We ran r2SCAN meta-GGA on GaInO<sub>6</sub>Zn<sub>3</sub> (space group R3m, rhombohedral) and found that its net spin moment is 0.00 Bohr magnetons per atom.